Computed values

Ru4NbTi3 (Pmmm) / optPBE-vdW / near-Fermi-level density of states (DOS, window half-width ≈ 0.2 eV): 0.551 states/eV per atom
LaPb2S3 (P-3m1) / r2SCAN / enthalpy of formation: -1.22 eV per atom
Nb2Pd3 (Immm), -1.5% uniaxial strain along [010] / HSE06 / near-Fermi-level density of states (DOS, window half-width ≈ 0.2 eV): 0.561 states/eV per atom / strain energy: 1.666 meV per atom / uniaxial stress (+ tensile, − compressive): -2.427 GPa
TiTaN2 (P31m) / SevenNet-0 (machine-learned potential) / VRH shear modulus G: 75.68 GPa / Hill-averaged Young's modulus: 206.9 GPa / single-crystal elastic constant C11: 345.8 GPa / single-crystal elastic constant C12: 230.4 GPa / single-crystal elastic constant C13: 185.6 GPa / single-crystal elastic constant C33: 439.6 GPa
RuTiWTa (F-43m) / PET-OMAD-S (machine-learned potential) (remark: without LO-TO splitting) / ω_max(Γ): 286 cm^-1
ordered Ta2.5Nb0.5C2 (P4/m), under an applied pressure of 1.5 GPa / CHGNet 0.3.0 (machine-learned potential) (remark: without LO-TO splitting) / ω_max(Γ): 569 cm^-1
Ru5Ta (Cmmm) / MACE-MPA-0 (machine-learned potential) / VRH shear modulus G: 145.5 GPa / Hill-averaged Young's modulus: 371.3 GPa / Poisson's ratio (Voigt–Reuss–Hill average): 0.276 / longitudinal wave velocity of the polycrystalline aggregate: 6.033 km/s / aggregate shear-wave velocity V_S: 3.356 km/s / Debye temperature (elastic): 454.2 K
CuAu-ordered Ga0.5Al0.5N, under an applied pressure of 5 GPa / r2SCAN / volume strain ε_V: -2.326 %
ZrCd2O4 (Pbam) / PBEsol / Debye temperature (elastic): 355.0 K
Ga2AlBP4 (Amm2), -4.5% uniaxial strain along [010], other dimensions held / HLE16 / calculated E_g (direct): 1.345 eV
InNi5P (P4/mmm) / PBEsol / enthalpy of formation: -0.37 eV per atom
Pt4MoNb (Pmmm) / HSE06 / volume per atom: 15.3 Å3/atom
GaAlIn2Te4 (I-42m) / PET-MAD-S 1.6 (machine-learned potential) (remark: without LO-TO splitting) / ω_max(Γ): 332 cm^-1
Ca2SSe (P4/mmm), -1.5% biaxial strain in the (001) plane / r2SCAN / lattice strain perpendicular to the (001) planes: 0.524 %
TaSiCSn (R3m) / r2SCAN / volume per atom: 17.3 Å3/atom
digallium pentatelluride (I4/m) / PET-OMAD-S (machine-learned potential) (remark: without LO-TO splitting) / ω_max(Γ): 223 cm^-1
Zr3S2Se4 (P-3m1), +1% biaxial strain in the (0001) plane / rVV10+SOC / volume per atom: 25.4 Å3/atom
Lu2YMgO (P4/mmm) / MACE-MPA-0 (machine-learned potential) / enthalpy of formation: -1.25 eV per atom
InKMg2S4 (I-42m), lattice fixed to that of Mg2AgInS4 / r2SCAN+D4 (remark: without LO-TO splitting) / ω_max(Γ): 405 cm^-1
TlLu3C (Pm-3m) / LAK / near-Fermi-level density of states (DOS, window half-width ≈ 0.2 eV): 0.086 states/eV per atom
MoTiSi4 (C2/m) / r2SCAN+D3(BJ)-ATM / near-Fermi-level density of states (DOS, window half-width ≈ 0.2 eV): 0.302 states/eV per atom
SnHf2GeO8 (I-4m2) / GW (G₀W₀@HSE06) / calculated band-gap energy: 5.69 eV
NbZr3Si2C2 (P3m1) / PET-OMat-S (machine-learned potential) / bulk modulus K: 155 GPa
PtSnHf2Se8 (P2/m), uniaxial strain ∥ [100]: -1.2% / r2SCAN+rVV10 / near-Fermi-level density of states (DOS, window half-width ≈ 0.4 eV): 0.221 states/eV per atom / strain energy: 0.813 meV per atom / uniaxial stress (+ tensile, − compressive): -0.904 GPa